DFT results

1. LaPtP (P63/mmc): DFT (r2SCAN) reflectivity at 450 nm 35 %, reflectivity at 550 nm 36 %, reflectivity at 633 nm 36 %, reflectivity at 650 nm 37 %
2. In2AuLa (No. 63): DFT (r2SCAN) reflectivity at 450 nm 57 %, reflectivity at 550 nm 59 %, reflectivity at 633 nm 59 %, reflectivity at 650 nm 59 %
3. Zn2HfGe2 (No. 63): DFT (r2SCAN) reflectivity at 450 nm 60 %, reflectivity at 550 nm 60 %, reflectivity at 633 nm 59 %, reflectivity at 650 nm 59 %
4. Cu2Mg2Ge (No. 15): DFT (r2SCAN) reflectivity at 450 nm 58 %, reflectivity at 550 nm 57 %, reflectivity at 633 nm 57 %, reflectivity at 650 nm 58 %
5. LaZn7 (Immm): DFT (r2SCAN) reflectivity at 450 nm 59 %, reflectivity at 550 nm 62 %, reflectivity at 633 nm 62 %, reflectivity at 650 nm 63 %
6. La5As4Se (No. 12): r²SCAN+rVV10 reflectivity at 450 nm 30 %, reflectivity at 550 nm 31 %, reflectivity at 633 nm 33 %, reflectivity at 650 nm 33 %
7. InAgMg (No. 107): DFT (r2SCAN) reflectivity at 450 nm 79 %, reflectivity at 550 nm 73 %, reflectivity at 633 nm 70 %, reflectivity at 650 nm 69 %
8. Zn7Pt4Sr3 (No. 12): DFT (r2SCAN) reflectivity at 450 nm 50 %, reflectivity at 550 nm 63 %, reflectivity at 633 nm 68 %, reflectivity at 650 nm 68 %